{"formula": "Ba2PdAg", "sg": "P4/mmm", "xc": "r2SCAN", "N(EF) [per eV per atom]": 0.54}
{"formula": "Ti5Fe7", "sg": "P-3m1", "xc": "r2SCAN", "N(EF) [per eV per atom]": 0.60}
{"formula": "Y2ScCu4Si4", "sg": "Immm", "xc": "r2SCAN", "N(EF) [per eV per atom]": 0.19}
{"formula": "Y2Al2Sn", "sg": "P4/mbm", "xc": "r2SCAN", "N(EF) [per eV per atom]": 0.32}
{"formula": "Zr3Se", "sg": "I-4", "xc": "r2SCAN", "N(EF) [per eV per atom]": 0.72}
{"formula": "TiNb14V", "sg": "P4/mmm", "xc": "r2SCAN", "N(EF) [per eV per atom]": 1.28}
{"formula": "YIn3Te4", "sg": "R-3m", "xc": "r2SCAN+rVV10", "N(EF) [per eV per atom]": 0.21}
{"formula": "PdBiSb", "sg": "P213", "xc": "r2SCAN", "N(EF) [per eV per atom]": 0.35}
{"formula": "Ni2RhCu5", "sg": "C2/m", "xc": "r2SCAN", "N(EF) [per eV per atom]": 0.94}
{"formula": "Ga5Ge", "sg": "Cmmm", "xc": "r2SCAN", "N(EF) [per eV per atom]": 0.36}
{"formula": "Mn3Fe(PO4)6", "sg": "R3", "xc": "r2SCAN+U", "N(EF) [per eV per atom]": 0.37}
{"formula": "La2SbS", "sg": "P-3m1", "xc": "r2SCAN+rVV10", "N(EF) [per eV per atom]": 0.42}